With r2SCAN, we obtain for molybdenum mononitride (MoN) (Pnma) a mean Bader charge of Mo of 1.48 e and a mean Bader charge of N of -1.48 e.